First-principles data

formula, space group, case, theory, remark, result
ferroelectric o-phase (Pca21) Hf0.5Zr0.5O2 (001) layer between two grounded Au (110) contacts, -, "8-cation-plane ordered-alloy film, fcc Au electrodes strained to the film's in-plane lattice, abrupt monodomain model, P referenced to cubic fluorite, interface at the tail of P", r2SCAN+rVV10, not checked against measurements; the electrode is strained by up to 6.0%; an electrode reconstructed; the film reconstructed here, number of contacts per unit area between film O and electrode Au atoms 7.6 per nm²; length of the shortest contact between oxygen in the film and gold in the electrode 2.12 Å; average length of interfacial contacts between O atoms of the film and Au atoms of the electrode 2.21 Å; number of contacts per unit area between film Zr and electrode Au atoms 3.8 per nm²; length of the shortest contact between zirconium in the film and gold in the electrode 3.20 Å; average length of interfacial contacts between Zr atoms of the film and Au atoms of the electrode 3.41 Å
"originally adsorbate-free NiSi(010) (space group setting Pnma, shortest cell edge b) after an uptake of 14.2 Br atoms/nm²", -, "removal of one surface atom as SiBr4(g), 1.13 nm² supercell", RPBE//r2SCAN+rVV10, "not checked against measurements; a rebuilt layer, which a real surface needn't reach; an upper bound; the starting surface has a lower form", "ΔE_rem (minimum over sites found, any ligands supplied by the surface) -0.78 eV"
the aqueous cleavage of the Ti-N bond of TiF3-NHTi(OH)3 (a cluster model of the oxidised surface of a nitride of Ti) by HO2⁻ (keeping its O-O bond), -, "3 further explicit waters, etchant at 1 mol/L, a path on which the metal first binds the new group", ωB97M-V/SMD//B3LYP-D4, "this method missed its lab check; the metal has fewer neighbors than in many solids, so may react far more easily than its film; the metal may hold too few waters; ωB97M-V's barriers on metals are below measured ones; forms with a further bridge, which can be much lower, were left out", gas-phase electronic term ΔE‡_gas of the Gibbs energy of activation at 25 °C 7.5 kJ/mol; implicit solvation term in ΔG‡ (25 °C) 26.6 kJ/mol; ΔZPVE term in ΔG‡ (25 °C) -0.5 kJ/mol; thermal enthalpy component of the free energy barrier at 25 °C -1.7 kJ/mol; entropy term (-TΔS) of the free energy barrier at 25 °C 1.9 kJ/mol
disilicon dinitride oxide, Cmc2_1, "Mn-for-Si substitution (Mn_Si), charge -2, spin 5/2, about C1 symmetry, nucleus: Mn with 1 O at 1.92 Å and 3 N at 1.99 to 2.02 Å, part of the defect and with the most spin", DD-PBE0 on HSE06 geometries, -, integrated spin magnetization in the atom's Voronoi volume 4.565 electrons